r²SCAN and r²SCAN+rVV10 run on Zn₃In₂Se₆ [R3] finished: static dielectric constant = 10
r2SCAN meta-GGA run on wurtsalt ZnZrN₂ (remark: signs depend on the cell's orientation) finished: piezoelectric stress coefficient (e15) = 1.01 C/m², piezoelectric stress coefficient (e22) = -1.97 C/m², piezoelectric stress coefficient (e31) = 0.06 C/m², piezoelectric stress coefficient (e33) = -0.49 C/m²
r²SCAN + SOC run on double perovskite Ba₂YSbO₆ [Fm3̄m], free carriers (electrons) finished: Seebeck coefficient at 600 K (doping 1e+18 per cm³) = -528 μV/K, Seebeck coefficient at 600 K (doping 1e+19 per cm³) = -336 μV/K, Seebeck coefficient at 600 K (doping 1e+20 per cm³) = -185 μV/K, Seebeck coefficient at 600 K (doping 1e+21 per cm³) = -78 μV/K
r²SCAN+rVV10 run on CuAlTe2 [I-42d] finished: mean linear thermal expansion at 300 K = 8.0 ppm/K, mean linear thermal expansion from 300 to 1000 K = 8.6 ppm/K, fully quasi harmonic thermal expansion at 300 K = 8.4 ppm/K, mean Gruneisen parameter at 300 K = 0.97, thermal pressure at 300 K = 1.4 MPa/K, zero point swelling = 0.42 % of volume; vs experiment: linear thermal expansion coefficient 9.13 10⁻⁶/K (chalcopyrite, powder, 298 K, average over directions, (2a+c)/3, X-ray diffraction)
r²SCAN+rVV10 run on orthorhombic PdS₂, for T = 600 K finished: median speed (heat carriers along the best direction) = 2.9 km/s, median lifetime (heat carriers along the best direction) = 11 ps
r²SCAN+rVV10 and r²SCAN run on wurtzite-stannite Ag₂HgSnS₄ (remark: signs depend on the cell's orientation) finished: piezoelectric strain coefficient (d15) = 32.5 pC/N, piezoelectric strain coefficient (d24) = 25.8 pC/N, piezoelectric strain coefficient (d31) = 2.1 pC/N, piezoelectric strain coefficient (d32) = 14.1 pC/N, piezoelectric strain coefficient (d33) = -15.1 pC/N
r2SCAN meta-GGA run on SnSi₂O₆ [C2/c], for T = 600 K finished: lattice thermal conductivity (a) = 5.2 W/(m K), lattice thermal conductivity (b) = 5.6 W/(m K), lattice thermal conductivity (c) = 7.9 W/(m K)
r2SCAN meta-GGA run on L10 VPt, for T = 600 K finished: median speed (heat carriers along the worst direction) = 2.3 km/s, median lifetime (heat carriers along the worst direction) = 14 ps